Computed values

Q: What does HSE06-D3(BJ)//r2SCAN+rVV10 give for the reaction SiCl2(g) → SiCl2* (addition to dangling bonds; the Si atom bridges the two sites) at the two atoms of the upper terrace's last dimer (bare Si and bare Si) on otherwise H-covered Si(001)-2×1 with rebonded SB steps (4.73 nm² cell) (remark: not checked against measurements)?
A: The reaction energy (from the separated reactants to the product) is -2.85 eV.